Relaxed structures from a DFT study of interstitial H near the interface of Si3N4 on GaN(1-100)

They can include metastable forms and reference structures, such as a clean host or a free molecule. Learned potentials proposed many of the starting structures, and made any amorphous part.

A periodic cell (Ga80H19N150Si50, charge +1), relaxed in r2SCAN:
299
Lattice="12.7344 0 0 0 10.3688 0 -0.7444 -0.0573 24.4299" pbc="T T T"
H 7.731 9.929 0.012
Ga 10.952 2.436 0.531
Ga 4.717 2.463 0.508
Ga 7.803 2.601 0.467
N 4.549 4.482 0.565
N 1.491 9.583 0.6
Ga 1.454 2.528 0.673
N 1.288 4.565 0.692
N 7.68 4.62 0.699
N 10.862 9.691 0.696
N 10.816 4.456 0.759
Ga 1.3 7.668 0.899
Ga 10.844 7.726 0.933
Ga 4.532 7.762 0.925
N 4.751 9.699 0.858
Ga 7.717 7.729 0.975
N 7.781 9.664 0.996
N 9.35 1.952 1.547
Ga 12.563 10.326 1.52
N 3.102 1.939 1.59
N 12.547 1.911 1.568
N 6.274 1.999 1.613
Ga 2.933 5.14 1.608
Ga 9.375 0.016 1.75
Ga 6.115 5.146 1.718
Ga 12.436 5.14 1.7
Ga 3.047 10.354 1.658
Ga 6.242 0.063 1.833
Ga 9.275 5.141 1.752
N 2.919 7.086 1.774
N 6.088 7.08 1.823
N 12.434 7.101 1.83
N 9.286 7.08 1.875
Ga 12.524 2.539 3.447
N 12.541 9.713 3.413
Ga 3.025 2.561 3.457
Ga 6.193 2.579 3.486
Ga 9.346 2.558 3.456
N 2.967 4.512 3.452
N 6.129 4.518 3.525
N 12.493 4.491 3.513
N 2.988 9.703 3.477
N 9.304 4.497 3.553
Ga 2.94 7.739 3.587
Ga 6.126 7.753 3.625
Ga 12.488 7.756 3.614
N 6.173 9.713 3.603
N 9.365 9.715 3.559
Ga 9.317 7.754 3.652
N 1.404 1.931 4.37
N 4.595 1.934 4.415
N 7.771 1.933 4.423
N 10.942 1.924 4.396
Ga 1.368 5.14 4.417
Ga 4.533 5.159 4.446
Ga 1.382 10.348 4.388
Ga 10.974 10.345 4.427
Ga 10.912 5.142 4.467
Ga 7.722 5.158 4.478
N 1.354 7.097 4.484
N 4.526 7.11 4.5
N 7.713 7.107 4.522
N 10.91 7.097 4.524
Ga 4.558 10.354 4.459
Ga 7.775 10.355 4.485
Ga 1.389 2.558 6.242
N 1.379 9.7 6.228
Ga 4.574 2.571 6.272
Ga 7.756 2.567 6.282
Ga 10.938 2.552 6.265
N 1.381 4.509 6.258
N 4.552 4.521 6.277
N 7.724 4.513 6.298
N 10.914 4.501 6.296
Ga 1.364 7.741 6.309
Ga 7.723 7.749 6.345
Ga 10.911 7.737 6.342
Ga 4.543 7.753 6.328
N 4.547 9.708 6.276
N 7.757 9.702 6.29
N 10.959 9.695 6.261
Ga 6.153 -0.014 7.172
N -0.194 1.915 7.187
N 2.976 1.932 7.186
N 6.16 1.94 7.212
N 9.351 1.92 7.198
Ga -0.214 5.133 7.2
Ga 9.316 5.141 7.23
Ga 2.965 5.154 7.211
Ga 6.138 5.16 7.229
N 2.951 7.107 7.222
N 6.129 7.113 7.244
N 9.31 7.093 7.24
N 12.511 7.088 7.218
Ga -0.19 10.33 7.192
Ga 2.951 10.347 7.183
Ga 9.361 10.335 7.177
Ga 2.983 2.581 9.036
N -0.21 4.482 9.032
Ga -0.243 7.722 9.043
Ga 2.952 7.754 9.046
N -0.18 9.677 9.024
N 2.96 9.709 9.011
N 6.153 9.722 8.978
N 9.347 9.676 8.983
Ga -0.19 2.532 9.051
Ga 9.348 2.549 9.053
Ga 6.165 2.591 9.07
N 2.984 4.529 9.053
N 6.145 4.533 9.063
N 9.293 4.497 9.064
Ga 9.286 7.723 9.075
Ga 6.133 7.768 9.076
Ga 4.567 0.031 9.871
Ga 7.759 -0.02 9.873
Ga 10.911 5.091 9.947
N 10.89 7.043 9.934
N 1.351 7.088 9.941
Ga 10.937 10.285 9.91
N 1.42 1.905 9.989
N 7.763 1.942 9.998
N 10.95 1.871 9.967
N 4.555 1.989 10.008
Ga 1.378 5.129 9.961
Ga 4.576 5.173 10.016
Ga 7.709 5.153 10.042
N 4.534 7.124 9.979
N 7.695 7.104 10.035
Ga 1.397 10.32 9.993
N 7.758 9.682 11.64
N 4.614 9.777 11.642
N 10.898 4.395 11.749
Ga 1.294 7.732 11.743
N 10.946 9.581 11.689
Ga 1.458 2.521 11.832
Ga 10.974 2.453 11.822
N 1.406 4.465 11.783
Ga 10.829 7.64 11.755
Ga 4.486 7.819 11.777
Ga 7.799 2.596 11.859
Ga 4.566 2.672 11.87
N 7.657 4.548 11.904
N 4.607 4.619 11.884
Ga 7.649 7.759 11.891
N 1.431 9.688 11.854
Ga 6.225 0.051 12.54
N 6.174 1.971 12.648
N -0.305 6.957 12.625
Ga 9.359 10.143 12.62
N -0.097 1.843 12.745
Ga -0.237 4.958 12.698
N 2.852 7.102 12.701
Ga -0.231 10.24 12.748
N 9.382 1.732 12.788
Ga 9.332 4.959 12.782
Ga 2.94 5.168 12.762
N 9.267 6.942 12.765
Ga 3.136 10.334 12.762
N 5.999 7.371 12.934
N 3.035 1.927 12.977
Ga 6.121 5.301 13.039
H 6.166 2.146 13.655
N 3.836 9.172 14.148
H 11.964 9.892 14.137
Si 2.665 7.987 14.221
N 8.963 9.205 14.214
N -0.319 4.033 14.336
Si -0.302 7.418 14.29
Si 5.451 8.561 14.349
Si -0.11 2.373 14.449
N 9.289 3.882 14.366
N 3.162 4.347 14.417
Si 9.277 7.548 14.439
N 6.365 9.978 14.369
Si 9.578 2.193 14.505
Si 2.912 2.659 14.641
N 1.05 8.449 14.612
N 6.018 5.002 14.996
N 10.88 7.513 14.959
N 11.163 1.777 15.128
Si 7.869 10.047 15.184
N 1.4 2.136 15.387
N 0.283 6.277 15.407
H 11.164 0.85 15.54
Si 4.472 4.426 15.52
N 8.423 6.33 15.496
N 8.573 1.237 15.628
N 2.871 7.143 15.68
N 5.574 7.581 15.749
N 4.27 2.655 15.81
Si 9.17 4.687 15.846
Si -0.37 4.817 15.829
H 10.936 7.289 15.946
Si 6.763 6.317 16.03
Si 1.267 7.432 16.081
H 7.321 3.517 16.433
N 10.77 4.849 16.504
N 7.676 9.057 16.552
Si 4.193 7.12 16.67
H 6.698 8.818 16.69
N 2.223 0.097 16.896
N 8.237 3.57 16.882
N 4.256 5.379 16.985
Si 1.609 1.74 17.121
H 1.593 4.824 17.073
N 0.646 4.479 17.203
Si 8.638 1.892 17.291
Si 4.419 2.239 17.47
N 0.781 8.002 17.562
H 9.893 9.78 17.579
Si 1.027 9.703 17.838
N 6.601 6.274 17.91
Si 8.52 9.478 17.949
N 12.033 9.936 17.926
N 4.776 0.602 18.041
N 2.84 2.493 18.142
Si 10.843 5.348 18.107
N 3.841 8.106 18.062
Si 3.42 9.845 18.099
Si 5.364 5.105 18.246
N 7.73 0.679 18.315
N 0.223 1.978 18.255
N 10.091 2.113 18.277
N 5.592 3.302 18.262
N 10.878 7.041 18.285
Si 12.059 8.207 18.445
Si 11.484 1.032 18.694
Si 0.343 3.675 18.676
H 2.296 6.199 18.847
Si 6.204 0.295 19.039
N 9.321 5.136 18.973
N 8.451 8.093 18.974
N 11.571 4.228 19.218
N 2.068 9.816 19.238
Si 6.85 7.53 19.284
Si 9.957 3.525 19.397
Si 9.524 6.847 19.383
Si 3.4 7.009 19.359
N 6.031 9.026 19.434
N 4.727 5.871 19.7
Si 2.752 2.839 19.855
Si 5.768 2.808 19.929
N 1.544 4.102 19.878
H 7.476 4.389 19.893
N -0.183 8.346 20.065
H 5.313 8.948 20.149
N 11.037 0.431 20.36
N 6.005 1.215 20.519
N 4.277 3.311 20.547
Si 1.432 8.88 20.495
N 6.935 3.885 20.602
N 2.796 7.819 20.797
N 9.456 2.848 20.928
H 12.068 3.349 20.902
N 9.964 6.886 21.006
N 6.859 7.235 21.015
N 2.168 1.778 21.062
Si 4.757 4.854 21.11
H 10.668 6.17 21.203
Si 11.862 9.484 21.174
H 7.129 6.302 21.294
Si 1.656 4.856 21.404
Si 10.614 1.7 21.539
N -0.627 2.513 21.473
H 2.946 1.402 21.598
N 0.698 9.706 21.829
Si 8.04 3.275 21.869
N 3.272 5.319 21.861
H 2.901 9.693 22.007
Si 0.927 2.274 22.143
N 1.016 6.282 22.21
Si 5.96 1.071 22.305
Si 2.618 6.972 22.279
Si 9.791 7.821 22.393
Si 6.946 8.292 22.448
H 11.514 3.837 22.458
N 10.988 9.046 22.549
N 1.232 3.855 22.677
N 5.517 4.89 22.7
N 8.527 9.03 22.652
N 5.794 9.653 22.69
N 8.424 4.652 22.845
N 7.184 2.145 22.908
N 11.419 4.772 22.869
N 2.822 9.527 23.002
N 10.158 1.32 23.187
N 4.55 1.374 23.355
Si 0.294 5.129 23.412
Si 9.848 10.022 23.391
Si 1.202 10.111 23.391
Si 4.044 5.292 23.494
Si 6.967 5.357 23.53
N 0.887 1.385 23.567
Si 9.934 5.151 23.59
Si 4.315 10.061 23.607
N 9.912 6.813 23.735
N 3.578 6.923 23.681
N 6.858 7.055 23.654
H 0.117 6.772 24.053

A periodic cell (Ga80H19N150Si50, charge -1), relaxed in r2SCAN:
299
Lattice="12.7344 0 0 0 10.3688 0 -0.7444 -0.0573 24.4299" pbc="T T T"
Ga 7.782 2.592 0.442
Ga 4.679 2.417 0.453
Ga 10.937 2.445 0.509
N 4.547 4.45 0.537
N 1.413 9.598 0.612
Ga 1.452 2.538 0.672
N 1.285 4.579 0.704
N 7.681 4.607 0.703
N 10.846 9.694 0.694
N 10.819 4.465 0.751
N 4.712 9.682 0.829
Ga 1.272 7.68 0.911
Ga 4.538 7.744 0.946
Ga 10.833 7.731 0.918
Ga 7.709 7.712 0.964
N 7.761 9.65 0.983
N 9.334 1.952 1.539
Ga 12.53 10.336 1.518
N 3.086 1.926 1.604
N 12.532 1.921 1.566
N 6.247 1.982 1.579
Ga 2.942 5.131 1.578
Ga 3.014 10.338 1.624
Ga 9.352 0.013 1.724
Ga 6.094 5.122 1.685
Ga 9.271 5.135 1.735
Ga 12.432 5.143 1.691
Ga 6.203 0.045 1.78
N 2.9 7.082 1.773
N 6.096 7.06 1.842
N 12.409 7.1 1.849
N 9.281 7.075 1.875
Ga 12.509 2.54 3.436
Ga 3.013 2.556 3.446
Ga 9.33 2.554 3.436
N 2.96 4.509 3.447
N 12.518 9.716 3.425
Ga 6.172 2.566 3.45
N 6.116 4.505 3.513
N 9.295 4.494 3.549
N 12.48 4.491 3.517
N 2.965 9.697 3.468
N 9.346 9.713 3.548
Ga 2.924 7.734 3.577
Ga 6.119 7.747 3.621
Ga 9.304 7.751 3.642
Ga 12.469 7.758 3.617
N 6.152 9.71 3.579
N 1.389 1.93 4.371
N 4.583 1.927 4.412
N 7.752 1.929 4.409
N 10.924 1.924 4.394
Ga 1.36 5.137 4.404
Ga 4.524 5.151 4.431
Ga 1.366 10.346 4.379
Ga 4.539 10.346 4.437
Ga 10.951 10.344 4.42
Ga 10.899 5.14 4.459
Ga 7.706 5.151 4.46
N 1.34 7.095 4.489
N 4.513 7.104 4.499
N 7.704 7.101 4.527
N 10.892 7.095 4.533
Ga 7.751 10.35 4.462
Ga 1.375 2.555 6.235
N 1.364 9.697 6.227
Ga 10.922 2.549 6.256
Ga 4.562 2.566 6.261
Ga 7.738 2.562 6.266
N 1.369 4.507 6.255
N 4.54 4.517 6.272
N 7.71 4.509 6.291
N 10.899 4.499 6.295
Ga 1.35 7.738 6.306
Ga 4.528 7.749 6.321
Ga 7.709 7.745 6.341
Ga 10.895 7.735 6.343
N 4.531 9.704 6.266
N 7.739 9.699 6.279
N 10.94 9.693 6.261
N -0.209 1.912 7.185
N 2.963 1.929 7.184
N 6.146 1.935 7.208
N 9.333 1.917 7.192
Ga 2.953 5.149 7.205
Ga 9.3 5.136 7.224
Ga 12.508 5.129 7.195
Ga 6.125 5.155 7.222
N 2.937 7.103 7.224
N 6.114 7.109 7.245
N 9.294 7.089 7.244
N 12.497 7.085 7.22
Ga -0.206 10.327 7.187
Ga 2.937 10.342 7.177
Ga 6.136 10.35 7.162
Ga 9.34 10.332 7.17
Ga -0.203 2.526 9.048
Ga 9.333 2.543 9.049
Ga 2.969 2.576 9.034
N -0.221 4.477 9.028
N 2.971 4.524 9.049
Ga -0.256 7.716 9.045
Ga 2.937 7.748 9.049
N -0.195 9.672 9.021
N 2.944 9.704 9.008
N 6.135 9.717 8.972
N 9.329 9.671 8.978
Ga 6.15 2.585 9.067
N 6.13 4.528 9.059
N 9.28 4.491 9.061
Ga 9.272 7.717 9.077
Ga 6.117 7.762 9.078
Ga 4.551 0.025 9.872
Ga 10.899 5.082 9.947
N 10.878 7.035 9.934
N 1.338 7.083 9.947
Ga 7.741 10.342 9.87
Ga 10.921 10.278 9.907
N 1.406 1.899 9.989
N 7.748 1.936 9.994
N 10.936 1.864 9.964
N 4.541 1.984 10.007
Ga 1.365 5.123 9.963
Ga 7.695 5.146 10.042
Ga 4.561 5.167 10.019
N 4.517 7.119 9.983
N 7.68 7.097 10.033
Ga 1.381 10.313 9.995
N 7.739 9.673 11.633
N 4.595 9.77 11.641
N 10.89 4.384 11.746
N 10.931 9.569 11.681
Ga 10.966 2.441 11.828
Ga 1.446 2.512 11.839
N 1.393 4.457 11.779
Ga 10.819 7.628 11.761
Ga 1.279 7.722 11.758
Ga 4.464 7.811 11.79
Ga 7.789 2.584 11.862
Ga 4.548 2.664 11.878
N 7.642 4.536 11.897
N 4.59 4.61 11.883
Ga 7.634 7.75 11.896
N 1.413 9.68 11.852
Ga 6.208 0.037 12.544
N 6.16 1.96 12.647
N -0.318 6.947 12.634
Ga 9.345 10.127 12.618
N -0.107 1.833 12.748
Ga -0.247 4.949 12.709
N 2.833 7.093 12.716
N 9.373 1.714 12.78
Ga 9.318 4.945 12.78
Ga 2.923 5.159 12.772
N 9.257 6.926 12.755
Ga -0.247 10.229 12.758
Ga 3.118 10.324 12.771
N 5.985 7.36 12.928
N 3.019 1.918 12.978
Ga 6.104 5.292 13.048
H 6.152 2.136 13.654
N 3.816 9.158 14.143
H 11.916 9.88 14.131
N 8.931 9.178 14.194
N 9.276 3.858 14.348
N -0.298 4.026 14.34
Si -0.314 7.41 14.307
Si 2.635 7.979 14.251
N 3.144 4.334 14.418
Si 9.261 7.524 14.439
Si 5.428 8.55 14.362
N 6.346 9.967 14.37
Si 9.57 2.17 14.505
Si -0.107 2.363 14.465
N 1.024 8.456 14.62
Si 2.892 2.647 14.663
N 6.001 4.987 14.986
N 10.862 7.504 14.958
N 11.157 1.765 15.119
Si 7.857 10.028 15.184
N 1.392 2.107 15.403
N 0.274 6.282 15.423
Si 4.458 4.413 15.525
N 8.407 6.303 15.47
H 11.166 0.872 15.599
N 8.572 1.21 15.618
N 2.837 7.151 15.709
N 5.546 7.558 15.74
N 4.261 2.643 15.805
Si 9.164 4.657 15.837
Si -0.365 4.811 15.842
Si 6.751 6.306 16.033
H 10.91 7.325 15.959
Si 1.231 7.455 16.139
H 7.311 3.482 16.411
N 10.764 4.788 16.481
N 7.67 9.027 16.541
Si 4.168 7.106 16.694
H 6.69 8.816 16.704
N 2.167 0.04 16.935
N 8.228 3.539 16.853
N 4.241 5.36 16.983
H 1.581 4.858 17.095
Si 1.591 1.687 17.166
N 0.645 4.483 17.21
Si 8.643 1.87 17.298
Si 4.418 2.229 17.472
N 0.754 7.962 17.636
H 9.9 9.746 17.557
N 6.604 6.255 17.876
Si 8.527 9.447 17.943
N 4.798 0.59 18.001
Si 1.036 9.635 18.006
N 12.055 9.936 17.975
N 2.84 2.487 18.145
Si 10.818 5.322 18.082
N 3.85 8.095 18.07
Si 3.43 9.845 18.084
N 5.614 3.288 18.232
Si 5.366 5.091 18.239
N 10.813 7.008 18.162
N 7.734 0.648 18.298
N 0.229 1.999 18.288
N 10.088 2.106 18.271
Si 11.994 8.175 18.532
Si 11.498 1.028 18.728
Si 0.356 3.705 18.706
Si 6.204 0.27 19.028
N 9.301 5.105 18.953
H 2.299 6.256 19.002
N 8.439 8.073 18.967
N 11.562 4.228 19.218
Si 6.841 7.508 19.291
N 2.164 9.856 19.283
Si 9.955 3.513 19.403
Si 9.537 6.837 19.363
Si 3.437 7.054 19.448
N 6.024 9.006 19.434
N 4.778 5.865 19.689
Si 5.8 2.79 19.905
Si 2.757 2.905 19.854
N 1.558 4.181 19.892
H 7.522 4.369 19.894
N -0.542 8.176 20.129
H 5.289 8.936 20.137
N 11.076 0.485 20.375
N 6.034 1.195 20.502
N 4.317 3.298 20.503
N 6.969 3.853 20.585
N 9.464 2.835 20.94
H 12.082 3.368 20.94
N 3.07 7.897 20.889
Si 2.37 9.538 20.949
N 9.861 6.804 21.021
N 6.875 7.214 21.018
N 2.176 1.887 21.089
Si 4.783 4.838 21.102
Si 11.965 9.459 21.096
H 3.626 10.318 21.111
H 10.627 6.145 21.184
H 7.242 6.309 21.284
Si 1.731 4.986 21.439
Si 10.645 1.707 21.549
H 2.97 1.574 21.645
N -0.624 2.565 21.558
N 0.785 9.84 21.72
Si 8.036 3.24 21.872
N 3.338 5.266 21.861
Si 0.946 2.346 22.177
Si 5.897 1.014 22.285
N 1.139 6.397 22.315
Si 9.854 7.842 22.352
Si 6.971 8.273 22.437
H 11.57 3.889 22.483
Si 2.634 7.367 22.455
N 11.049 9.088 22.532
N 8.557 9.033 22.63
N 1.234 3.939 22.681
N 5.559 4.85 22.695
N 5.77 9.598 22.687
N 7.12 2.11 22.904
N 8.438 4.608 22.867
N 11.451 4.835 22.874
N 2.665 9.186 23.046
N 10.159 1.333 23.201
N 4.424 1.264 23.296
Si 0.327 5.216 23.414
Si 4.051 5.28 23.437
Si 9.875 10.023 23.368
Si 1.149 10.077 23.363
Si 6.98 5.339 23.52
Si 4.184 9.922 23.502
N 0.984 1.392 23.58
Si 9.95 5.172 23.57
N 9.927 6.836 23.719
N 3.687 6.895 23.725
N 6.903 7.037 23.652
H 0.033 6.805 24.081
H 6.954 9.845 24.424

A periodic cell (Ga80H19N150Si50, charge -1), relaxed in r2SCAN:
299
Lattice="12.7344 0 0 0 10.3688 0 -0.7444 -0.0573 24.4299" pbc="T T T"
H 7.665 9.961 0.098
Ga 4.669 2.49 0.475
Ga 10.946 2.467 0.535
Ga 7.788 2.633 0.47
N 4.579 4.517 0.526
Ga 1.463 2.555 0.674
N 1.315 4.602 0.714
N 7.706 4.644 0.695
N 1.424 9.636 0.652
N 10.844 9.705 0.734
N 10.834 4.479 0.757
Ga 1.28 7.713 0.918
Ga 4.561 7.791 0.934
N 4.713 9.748 0.929
Ga 7.728 7.732 1.034
Ga 10.837 7.741 0.955
N 7.771 9.672 1.073
Ga 12.537 10.359 1.539
N 12.543 1.945 1.577
N 3.086 1.972 1.626
N 6.25 2.027 1.598
N 9.342 1.976 1.562
Ga 2.97 5.171 1.582
Ga 3.011 0.012 1.679
Ga 6.118 5.162 1.686
Ga 9.29 5.155 1.744
Ga 12.448 5.162 1.693
Ga 9.365 0.041 1.774
Ga 6.216 0.094 1.849
N 2.924 7.12 1.762
N 6.096 7.096 1.867
N 9.298 7.09 1.924
N 12.423 7.119 1.863
Ga 12.517 2.566 3.446
N 12.521 9.74 3.444
Ga 3.015 2.594 3.464
Ga 6.178 2.603 3.469
Ga 9.336 2.581 3.456
N 2.971 4.546 3.452
N 6.127 4.541 3.518
N 12.49 4.516 3.522
N 2.964 9.726 3.507
N 9.303 4.518 3.561
Ga 2.935 7.763 3.578
Ga 6.12 7.78 3.646
Ga 12.477 7.781 3.63
N 6.156 9.74 3.634
N 9.357 9.737 3.592
Ga 9.315 7.777 3.68
Ga 1.365 0.004 4.402
Ga 10.963 0.001 4.446
N 10.933 1.949 4.407
N 1.393 1.957 4.385
N 4.585 1.959 4.425
N 7.757 1.957 4.425
Ga 1.367 5.165 4.409
Ga 4.533 5.182 4.439
Ga 4.539 0.009 4.466
Ga 7.76 0.01 4.495
Ga 7.715 5.179 4.47
Ga 10.909 5.163 4.468
N 1.351 7.121 4.492
N 4.515 7.133 4.513
N 7.707 7.128 4.547
N 10.907 7.117 4.554
Ga 1.374 2.581 6.245
N 1.36 9.719 6.243
Ga 4.562 2.593 6.272
Ga 7.741 2.588 6.279
Ga 10.926 2.574 6.268
N 1.37 4.531 6.26
N 4.541 4.542 6.28
N 7.713 4.534 6.3
N 10.904 4.522 6.304
Ga 1.353 7.76 6.312
Ga 4.527 7.774 6.333
N 4.528 9.729 6.29
N 7.743 9.722 6.306
N 10.945 9.715 6.282
Ga 7.711 7.769 6.358
Ga 10.902 7.758 6.36
Ga 2.933 -0.003 7.189
Ga 6.135 0.005 7.174
Ga 9.346 -0.013 7.185
N -0.207 1.935 7.196
N 9.336 1.94 7.201
N 2.961 1.951 7.191
N 6.146 1.958 7.215
Ga 2.951 5.171 7.21
Ga 6.126 5.178 7.229
Ga 9.304 5.159 7.232
Ga 12.51 5.151 7.204
N 2.936 7.123 7.231
N 12.504 7.106 7.23
Ga -0.205 10.35 7.204
N 6.114 7.131 7.252
N 9.299 7.111 7.254
Ga 2.962 2.594 9.039
N -0.226 4.496 9.037
N -0.199 9.691 9.033
N 2.934 9.721 9.014
N 6.131 9.736 8.979
N 9.332 9.692 8.989
Ga -0.207 2.547 9.058
Ga 6.146 2.606 9.071
Ga 9.332 2.566 9.056
N 2.961 4.541 9.053
N 6.127 4.548 9.063
N 9.28 4.513 9.067
Ga -0.256 7.735 9.054
Ga 9.272 7.738 9.085
Ga 2.929 7.766 9.053
Ga 6.114 7.781 9.082
Ga 4.542 0.041 9.866
Ga 7.74 -0.005 9.868
N 10.878 7.056 9.94
Ga 10.92 10.3 9.917
N 1.4 1.914 9.996
N 10.932 1.885 9.972
N 4.536 1.999 10.004
N 7.745 1.956 9.993
Ga 1.358 5.139 9.974
Ga 10.897 5.104 9.959
Ga 4.552 5.182 10.012
Ga 7.694 5.166 10.043
N 1.333 7.098 9.956
N 4.512 7.133 9.977
N 7.678 7.116 10.032
Ga 1.375 10.329 10.004
N 7.736 9.693 11.626
N 4.577 9.777 11.629
N 10.928 9.59 11.69
Ga 1.433 2.525 11.844
Ga 10.955 2.464 11.834
N 10.882 4.405 11.757
N 1.377 4.468 11.791
Ga 10.816 7.649 11.765
Ga 1.267 7.73 11.767
Ga 4.454 7.819 11.779
Ga 7.781 2.605 11.858
Ga 4.535 2.673 11.871
N 4.571 4.618 11.87
N 7.639 4.555 11.897
Ga 7.631 7.77 11.892
N 1.402 9.688 11.857
Ga 6.191 0.056 12.51
N 6.15 1.978 12.632
N -0.329 6.959 12.646
Ga 9.336 10.154 12.613
Ga -0.261 4.957 12.733
N 9.255 6.952 12.749
N 2.826 7.094 12.714
N 9.36 1.743 12.779
N -0.121 1.848 12.754
Ga 9.309 4.97 12.795
Ga 2.912 5.16 12.777
Ga -0.255 10.246 12.76
Ga 3.104 10.328 12.762
N 5.979 7.37 12.906
N 3.008 1.917 12.969
Ga 6.086 5.293 13.011
H 6.141 2.139 13.642
N 3.797 9.169 14.134
H 11.941 9.887 14.144
Si 2.633 7.978 14.246
N 8.924 9.204 14.186
Si -0.329 7.413 14.321
Si 5.411 8.562 14.333
N 6.316 9.986 14.324
N 9.298 3.891 14.366
N -0.328 4.03 14.368
N 3.131 4.313 14.414
Si 9.251 7.548 14.433
Si 9.552 2.198 14.508
Si -0.129 2.369 14.473
N 1.023 8.443 14.633
Si 2.884 2.628 14.652
N 5.976 4.961 14.931
N 10.849 7.523 14.976
N 11.135 1.764 15.122
Si 7.82 10.064 15.137
N 1.38 2.101 15.396
N 0.258 6.271 15.426
N 8.396 6.314 15.428
Si 4.447 4.384 15.512
H 11.131 0.851 15.563
N 8.528 1.244 15.591
N 2.844 7.133 15.698
N 5.518 7.541 15.685
N 4.253 2.61 15.799
Si 9.181 4.682 15.865
Si -0.384 4.81 15.879
Si 6.724 6.28 15.924
H 10.893 7.296 15.966
Si 1.242 7.42 16.119
H 7.344 3.464 16.364
N 10.763 4.842 16.547
N 7.594 9.078 16.479
Si 4.177 7.074 16.68
H 6.616 8.938 16.695
N 8.239 3.539 16.848
N 2.203 0.057 16.901
N 4.22 5.321 16.977
H 1.609 4.796 17.078
Si 1.606 1.707 17.151
N 0.662 4.456 17.222
Si 8.631 1.866 17.295
H 9.871 9.871 17.314
Si 4.429 2.178 17.47
N 0.777 7.972 17.605
N 6.597 6.182 17.698
Si 8.562 9.461 17.82
Si 1.009 9.671 17.874
N 4.792 0.53 18.046
N 12.021 9.897 17.975
N 2.854 2.462 18.146
N 3.84 8.059 18.078
Si 3.415 9.803 18.101
N 5.62 3.236 18.227
Si 5.388 5.045 18.201
Si 10.821 5.332 18.187
N 7.733 0.637 18.294
N 0.234 1.963 18.276
N 10.093 2.064 18.275
N 10.892 6.97 18.398
Si 12.042 8.137 18.515
Si 11.492 1.009 18.715
Si 0.376 3.676 18.722
N 8.565 8.058 18.714
N 9.319 4.997 18.978
H 2.359 6.164 18.951
Si 7.006 7.388 18.996
Si 6.236 0.164 19.055
N 2.082 9.826 19.244
N 11.593 4.168 19.254
N 6.128 8.851 19.349
Si 9.983 3.46 19.418
Si 3.462 6.986 19.439
Si 9.278 6.702 19.598
N 4.845 5.852 19.686
H 7.543 4.197 19.831
Si 5.797 2.691 19.898
Si 2.771 2.859 19.864
N 1.588 4.146 19.917
H 5.364 8.713 20.003
N -0.129 8.35 20.116
N 7.664 6.599 20.337
N 11.067 0.45 20.395
N 5.984 1.09 20.541
N 4.333 3.247 20.5
Si 1.495 8.921 20.535
N 6.983 3.74 20.56
H 7.317 5.762 20.756
N 2.872 7.861 20.836
H 12.081 3.326 20.938
N 2.12 1.796 21.016
N 9.472 2.791 20.959
H 11.177 6.818 20.966
N 10.175 6.972 21.019
Si 4.823 4.787 21.086
Si 11.881 9.495 21.198
H 2.775 1.127 21.396
H 6.308 7.912 21.428
Si 1.785 4.98 21.46
Si 10.645 1.7 21.59
N -0.62 2.542 21.585
N 0.71 9.767 21.837
Si 8.047 3.229 21.883
N 3.392 5.218 21.852
Si 0.974 2.33 22.167
Si 5.85 1.08 22.366
N 1.202 6.397 22.368
Si 9.792 7.83 22.405
H 11.595 3.916 22.468
Si 2.646 7.497 22.523
Si 6.871 8.428 22.637
N 10.995 9.069 22.587
N 1.259 3.926 22.674
N 5.624 4.904 22.656
N 8.517 9.055 22.692
N 8.471 4.623 22.842
N 7.107 2.15 22.936
N 11.491 4.841 22.909
N 5.759 9.766 22.962
N 10.156 1.329 23.236
N 2.703 9.222 23.16
N 4.337 1.375 23.318
Si 0.363 5.198 23.431
Si 4.109 5.327 23.407
Si 9.844 10.03 23.422
Si 1.21 10.096 23.411
Si 7.029 5.39 23.504
N 1.009 1.403 23.585
Si 9.976 5.179 23.563
Si 4.151 10.04 23.628
N 3.773 6.954 23.684
N 6.911 7.075 23.712
N 9.874 6.834 23.767
H 0.051 6.857 24.081
